Simulation summary

TaTiSi in No. 189 (on the lattice of TaMoSi) was studied in OFR2, where its density of states within about 0.2 eV of the Fermi level equals 0.794 states/eV per atom.
A15 Nb3Sn in Pm-3n (-1% biaxial strain in the (110) plane) was studied in r2SCAN+SOC (remark: doubtful: the cells may differ in a second way, such as a distortion that only some of them made, so their differences needn't come from the stated change), where its density of states within about 0.2 eV of the Fermi level equals 1.252 states/eV per atom.
Within r²SCAN, Sn₃Ge₂Si₃ in No. 156 (at 3 GPa) is found to have a density of states within about 0.2 eV of the Fermi level of 0.153 states/eV per atom.
Within r2SCAN+rVV10, Ir₅Pd in No. 123 is found to have a density of states within about 0.2 eV of the Fermi level of 1.036 states/eV per atom.
Within SOGGA, HfTi₂CrC₄ in No. 12 is found to have a density of states within about 0.2 eV of the Fermi level of 0.422 states/eV per atom, a spin polarisation near the Fermi level of 45.63 % and a largest spin moment on one atom of 1.460 μB.
Within r2SCAN+D3(BJ)-ATM, YGe3 in Cmcm (at 2 GPa) is found to have a density of states within about 0.2 eV of the Fermi level of 0.279 states/eV per atom.
Within r²SCAN, La₄PdAg₃ in No. 25 is found to have a density of states within about 0.2 eV of the Fermi level of 0.895 states/eV per atom.
ScRuIn₅ in No. 123 was studied in GGA-PBEsol, where its density of states within about 0.2 eV of the Fermi level equals 0.430 states/eV per atom, its shear modulus (Hill average) equals 37.10 GPa, its Young's modulus (Hill average) equals 97.11 GPa, its elastic constant C11 equals 143.1 GPa, its elastic constant C12 equals 42.28 GPa and its elastic constant C13 equals 67.43 GPa.
Within LDA, HfZr₂N in No. 36 (-1.5% biaxial strain in the (010) plane) is found to have a density of states within about 0.2 eV of the Fermi level of 0.682 states/eV per atom.
Within LDA, Co2B3 in P63/mmc is found to have a density of states within about 0.2 eV of the Fermi level of 0.465 states/eV per atom.
Within r²SCAN, CaLaPt2Si4 in Amm2 (on the lattice of CaLaNi2Si4) is found to have a density of states within about 0.2 eV of the Fermi level of 0.335 states/eV per atom, a shear modulus (Hill average) of 67.10 GPa, a Young's modulus (Hill average) of 178.6 GPa, a Poisson's ratio (Hill average) of 0.331, a longitudinal speed of sound in a polycrystal of 5.714 km/s and a transverse speed of sound in a polycrystal of 2.872 km/s.
Mg₂LaSi₂ in No. 123 was studied in HSE12s, where its density of states within about 0.2 eV of the Fermi level equals 0.257 states/eV per atom.
Ti₃Pd₅ in No. 123 (+1.2% uniaxial strain along [100]) was studied in HSE03, where its density of states within about 0.2 eV of the Fermi level equals 0.521 states/eV per atom, its energy relative to the unstrained cell equals 0.320 meV/atom and its uniaxial stress, positive in tension equals 0.611 GPa.
Within GGA-PBEsol, Ba₃SrAu₂O in No. 12 (-1% uniaxial strain along [010]) (remark: doubtful: it relaxed to a cell whose proportions differ from the given one's by over 8%) is found to have a density of states within about 0.2 eV of the Fermi level of 0.746 states/eV per atom, an energy relative to the unstrained cell of 0.501 meV/atom and a uniaxial stress, positive in tension of -0.394 GPa.
In₃AuSb₄ in No. 123 was studied in LDA, where its density of states within about 0.2 eV of the Fermi level equals 0.531 states/eV per atom.
Nb₆MnMg in No. 200 (-1.6% uniaxial strain along [111]) was studied in LDA (VWN) (remark: doubtful: the average over energy may be far from the value at the Fermi level itself, and can even change the other way), where its density of states within about 0.2 eV of the Fermi level equals 0.766 states/eV per atom.
Within HSE12s, SrAgZn in No. 189 is found to have a density of states within about 0.2 eV of the Fermi level of 0.565 states/eV per atom.
Within LAK, Z-phase TaCrN in P4/nmm is found to have a density of states within about 0.2 eV of the Fermi level of 0.352 states/eV per atom.
Within GGA-PBEsol, RuCoNi₂ in No. 44 (+1.5% uniaxial strain along [001]) is found to have a density of states within about 0.2 eV of the Fermi level of 1.465 states/eV per atom, a mean Fermi velocity of 2.217 10⁵ m/s, a spin polarisation near the Fermi level of -14.16 %, a largest spin moment on one atom of 1.558 μB, an energy relative to the unstrained cell of 2.059 meV/atom and a uniaxial stress, positive in tension of 4.367 GPa.
Y₅LiIn₄ in No. 123 (at 1 GPa) was studied in rMS-RPBEl, where its density of states within about 0.2 eV of the Fermi level equals 0.686 states/eV per atom.
BaBi2 in Cmcm was studied in BEEF-vdW, where its density of states within about 0.2 eV of the Fermi level equals 0.352 states/eV per atom and its energy relative to the P21/m structure equals 22.01 meV/atom.
Within LDA, Ca₂Ir₃As₄ in No. 99 (remark: doubtful) is found to have a density of states within about 0.2 eV of the Fermi level of 0.404 states/eV per atom.
Within MS1, Fe₂CoSn in No. 216 is found to have a density of states within about 0.2 eV of the Fermi level of 0.832 states/eV per atom, a mean Fermi velocity of 2.837 10⁵ m/s, a spin polarisation near the Fermi level of -38.29 % and a largest spin moment on one atom of 2.752 μB.
Ca₅PdAg₄ in No. 123 (+1% uniaxial strain along [100]) was studied in GGA-PBEsol, where its density of states within about 0.2 eV of the Fermi level equals 0.592 states/eV per atom, its energy relative to the unstrained cell equals 0.334 meV/atom and its uniaxial stress, positive in tension equals 0.376 GPa.
Within vdW-DF-cx, Ti₂Ni₂In in No. 127 is found to have a density of states within about 0.2 eV of the Fermi level of 0.629 states/eV per atom.
Hf6SnBi2 in P-62m (+1.5% uniaxial strain along [0001]) was studied in GGA-PBEsol, where its density of states within about 0.2 eV of the Fermi level equals 0.389 states/eV per atom, its energy relative to the unstrained cell equals 1.588 meV/atom and its uniaxial stress, positive in tension equals 1.565 GPa.
Ag₇In in No. 47 (on the lattice of Ag7Al) was studied in GGA-PBEsol, where its density of states within about 0.2 eV of the Fermi level equals 0.263 states/eV per atom, its shear modulus (Hill average) equals 34.17 GPa, its Young's modulus (Hill average) equals 94.89 GPa, its Poisson's ratio (Hill average) equals 0.389, its longitudinal speed of sound in a polycrystal equals 4.133 km/s and its transverse speed of sound in a polycrystal equals 1.765 km/s.
Sc2FeAlC in P4/mmm (at 3 GPa) was studied in GGA-PBEsol, where its density of states within about 0.2 eV of the Fermi level equals 0.545 states/eV per atom.
La₂NiLiSn₄ in No. 38 (on the lattice of La2NiLiGe4) was studied in MVS, where its density of states within about 0.2 eV of the Fermi level equals 0.307 states/eV per atom.
Within AM05, TaRh3Co3Al in Amm2 (+1.5% shear strain between [001] and [010]) is found to have a density of states within about 0.2 eV of the Fermi level of 0.995 states/eV per atom.
Within HSE, CoPt2AgAl4 in Pmmm (remark: doubtful: it relaxed to a cell whose proportions differ from the given one's by over 8%) is found to have a density of states within about 0.2 eV of the Fermi level of 0.221 states/eV per atom, a spin polarisation near the Fermi level of -7.39 % and a largest spin moment on one atom of 1.680 μB.
Within HSE, LaAlO in No. 129 (+2% biaxial strain in the (001) plane, other dimensions held) is found to have a density of states within about 0.2 eV of the Fermi level of 0.387 states/eV per atom.